Simulation summary

Crystal  Symmetry  Method  Remark  Magnetic moment [Bohr magnetons per atom]
trigonal KLa$_{7}$Pt$_{2}$Rh$_{2}$Te$_{6}$  P$\bar{3}$m1  r2SCAN+D4  -  0.0
orthorhombic TlTaF$_{8}$  Cmmm  r2SCAN+rVV10  -  0.0
monoclinic TbY$_{2}$Au$_{2}$As$_{4}$  C2/m  r2SCAN  4f moments left out  0.0
tetragonal chromium monosilicide  P4/nmm  PBEsol  -  0.0
monoclinic KBa$_{5}$BiZn$_{3}$Ge$_{5}$O$_{19}$(O$_{2}$)  P2$_{1}$  r2SCAN  -  0.0
monoclinic Zr$_{6}$TaIn$_{3}$C$_{6}$Bi$_{2}$  Pm  r2SCAN+rVV10  -  0.0
SrCdSn  P-62m  r2SCAN  -  0.0
ErMo15C8  P1  r2SCAN  4f moments left out  0.0
orthorhombic ScTaBC  Cmcm  r2SCAN  -  0.0
triclinic K$_{3}$Y$_{3}$AgMg$_{4}$GaSe$_{3}$S$_{9}$  P1  r2SCAN  -  0.0
HgZn3Se3S  Cm  r2SCAN+rVV10  -  0.0
monoclinic Y$_{4}$N$_{2}$Te$_{3}$  C2/m  r2SCAN  -  0.0